hydroxylated (101) surface of α-cristobalite SiO₂, 4.9 OH nm⁻², all single silanols, reaction O-HfCl3* + glycol → O-HfCl2(OCH2CH2OH)* + HCl (co-reactant's ligand exchange; following O-H* + HfCl4 → O-HfCl3* + HCl; the grafted Hf is bonded to one O and one OH of the surface), 1.63 nm² supercell
functional: r²SCAN+rVV10
R(H-Cl) in the transition-state geometry, new bond: 1.57 Å
R(Hf-O) in the transition-state geometry, new bond: 2.04 Å
R(O-H) in the transition-state geometry, bond broken: 1.18 Å
R(Hf-Cl) in the transition-state geometry, bond broken: 3.56 Å
lower-bound estimate of the transition structure's imaginary frequency: 100 cm^-1